GGA-PBEsol run on GaAlS₃ (gallium aluminum sulfide) (No. 9) finished: mean electron effective mass = 0.30 m_e
optB88-vdW run on Ga₅N₂PSb₂ (No. 8) finished: density of states within about 0.4 eV of the Fermi level = 0.164 states/eV per atom
PET-OMat-S (machine-learned potential) run on Si₄Ge₃Sn (No. 156), neutral silicon on the tin site (SiSn), 32-atom supercell, elemental reference states finished: formation energy = -0.39 eV
WC run on TiTa₂Si₆ (titanium tantalum silicide) (No. 21), (001) facet, 19.8-Å-thick slab finished: density of states within about 0.2 eV of the Fermi level = 0.501 states/eV per atom
LDA run on ScCu₂AlO₄ (scandium copper aluminum oxide) (No. 10), neutral missing copper atom (VCu) (site 2 of 2), 32-atom supercell, elemental reference states finished: formation energy = 1.16 eV
MACE-MPA-0 (machine-learned potential) run on Ba₂NbRuO₆ (barium niobium ruthenium oxide) (No. 225) finished: volume = 13.9 Å³/atom
PBEsol+D3(BJ) run on 1T-SnS₂ (remark: doubtful: it includes the strain energy of another functional's geometry) finished: formation energy = -0.58 eV/atom; vs experimental value: formation enthalpy -153.6 kJ/mol (298 K)
WC run on auricupride (Cu₃Au), (111) facet, 8.6-Å-thick slab (remark: doubtful: the k-mesh, or the interpolation on it, may be too coarse) finished: density of states within about 0.2 eV of the Fermi level = 0.182 states/eV per atom
LDA run on Li2Ca (Fd-3m), neutral Ca vacancy, 24-atom cell finished: density of states within about 0.4 eV of the Fermi level = 0.735 states/eV per atom
GGA-PBEsol run on NaLiTaNbO₆ (No. 146) (remark: doubtful: it includes the strain energy of another functional's geometry) finished: energy of mixing from Li2TaNbO6 and Na2TaNbO6 in the R3 structure = 15.57 meV/atom
r²SCAN run on Ti₃Cr₂N₅ (titanium chromium nitride) (No. 12) finished: formation energy = -1.48 eV/atom
GGA-PBE run on B2 FeRh (110), 6.4-Å-thick slab finished: work function = 4.81 eV
GGA-PBEsol run on GeSi₃O₈ (No. 12), nitrogen dopant on an oxygen site (NO) (site 1 of 3), 1 in every 24 substituted finished: lattice constant a = 8.504 Å, lattice constant b = 5.485 Å, lattice constant c = 4.263 Å, mean distance from the doped site to its 3 nearest neighbours = 1.828 Å, change in volume per atom = 0.601 %
LDA run on WMo₃S₆Se₂ (No. 156), phosphorus dopant on a sulfur site (PS) (site 4 of 6), 1 in every 18 substituted (remark: doubtful) finished: net spin moment of the cell = 0.198 μB, largest spin moment on one atom = 0.065 μB
PET-MAD-S 1.6 (machine-learned potential) run on PtPdSi₂ (platinum palladium silicide) (No. 31) finished: lowest optical phonon at the zone centre (negative if imaginary) = 60.42 cm⁻¹
AM05 run on TiNbSi4 (F222) (remark: doubtful: it includes the strain energy of another functional's geometry) finished: formation energy = -0.71 eV/atom
GGA-PBEsol run on intermetallic RhPd, (110) film, approximately 8 Å thick, {100} in cubic notation, with silver replacing the outermost palladium finished: work function = 5.04 eV
GGA-PBEsol run on intermetallic HfTi₃, (0001) film, ≈9 Å thick, Hf → Zr substitution at the outermost Hf sites finished: density of states within about 0.2 eV of the Fermi level = 1.578 states/eV per atom
GGA-PBEsol run on epsilon-Ag3Sn (Pmmn) finished: lattice constant a = 4.787 Å, lattice constant b = 5.921 Å, lattice constant c = 5.125 Å, density = 10.11 g/cm³, mean distance to the nearest neighbour = 2.918 Å, shortest distance between two atoms = 2.910 Å; vs experimental value: a = 2.99, c = 4.81 Å (on the paper's own axes), density 9.83 g/cm³ (aged filings)
GGA-PBEsol run on intermetallic Li₂Ag₅ (No. 12) (remark: doubtful: it includes the strain energy of another functional's geometry) finished: formation energy = -0.08 eV/atom
PET-MAD-S 1.6 (machine-learned potential) run on CuAlW2O8 (C2/c) finished: bulk modulus = 164 GPa
AM05 run on WTiRu₂O₈ (tungsten titanium ruthenium oxide) (No. 35) finished: density of states within about 0.4 eV of the Fermi level = 0.380 states/eV per atom
GGA-PBEsol run on CdHgS₂ (cadmium mercury sulfide) (No. 156) finished: formation energy = -0.39 eV/atom
PBE+D3 run on SiGe₂N₄ (010) (No. 11), 7.6-Å-thick slab finished: electron affinity = 4.92 eV